DFT results

- K2PdSe2 [#71]: optB86b-vdW density ρ 4.27 g/cm^3, E_compound − E_competing phases -60 meV atom⁻¹
- TlSnClF2 [#38]: rev-vdW-DF2 density ρ 5.19 g/cm^3